r2SCAN+rVV10 gives NaTcCl5 (C2/c) an energy separation to the next valence band of the same spin of 0.08 eV.